Computed values

Formula, Symmetry, Case, Method, Remark, Result, measured
WTiNb2O8, No. 6, "uniaxially strained by +1% along [001], zero transverse strain", DFT-PBEsol, -, average distance from each atom to its closest neighbor 1.987 angstrom; shortest bond length from W to its first coordination sphere 1.957 angstrom; longest W bond length in the first coordination shell 2.051 angstrom, -
CdSnO2, P4mm, -, r²SCAN+D3(BJ), -, atomic volume 16.7 A^3/atom, -
Ti2CoNi3Si6, Amm2, +2% uniaxial strain along [001], DFT-PBEsol, -, longest Ni bond length in the first coordination shell 2.465 angstrom; average transverse strain -0.725 %, -
In3P2As, No. 25, (001) in-plane biaxial strain of +2%, PET-OMat-S+D3(BJ) (machine-learned potential), -, atomic volume 27.0 A^3/atom, -
SrCa3Si8, No. 21, "uniaxially strained by -3.6% along [010], zero transverse strain", DFT-r2SCAN, -, "electronic DOS in a window of about ±0.4 eV centered on the Fermi energy 0.266 states/eV per atom; ΔE vs. the undeformed cell 15.76 meV per atom; σ (uniaxial, tension positive) -7.028 GPa", -
SnGe2SiO8, No. 156, -, rigid-ion Morse (force field), -, atomic volume 21.6 A^3/atom, -
barium chloride, No. 62, "(001) plane strained biaxially by -3.6%, remaining dimensions unchanged", DFT-PBEsol, -, total (electronic + ionic) dielectric constant 8.4, unstrained BaCl2 (Pnma): static permittivity = 9.81 (298 K)
TaReS2Se2, No. 156, -, DFT (LDA), -, atomic volume 18.5 A^3/atom, -
Sr2Fe2Zn5F18, P-1, -, PBE+U, -, a-axis length 6.917 angstrom; unit-cell parameter b 7.428 angstrom; unit-cell edge length c 7.686 angstrom, -
PdNiGeSi, No. 6, at 3 GPa, WC, -, atomic volume 13.8 A^3/atom, -
Sc3AlN4, No. 12, -, DFT-r2SCAN, -, bulk modulus K 220 GPa, -
Ga5AlP6, No. 156, (0001) in-plane biaxial strain of -0.5%, DFT-PBE, -, a-axis length 3.863 angstrom; unit-cell edge length c 19.22 angstrom; calculated density 3.752 g/cm³; average distance from each atom to its closest neighbor 2.374 angstrom; shortest bond length from Ga to its first coordination sphere 2.374 angstrom; longest Ga bond length in the first coordination shell 2.392 angstrom, -
Hf2SnSiO8, No. 119, -, DFT-PBEsol, -, lowest zone-centre optic mode frequency (negative when imaginary) 53.12 1/cm; ε∞ (isotropic average) 4.378; static refractive index n(0) averaged over directions 2.092; ne − no 0.128, -
CuAg2Sn, Fm-3m, -, SevenNet-l3i5 (machine-learned potential), -, lowest zone-centre optic mode frequency (negative when imaginary) 85.08 1/cm, -
K5AuAs2, P63/mmc, +0.8% biaxial strain in the (10-10) plane, DFT-PBEsol, doubtful, harmonic mean of the directional hole effective masses 2.343 mₑ, -
Mg2HgZnSe4, Cm, -, PET-OMat-S (machine-learned potential), -, formation enthalpy -0.83 eV/atom, -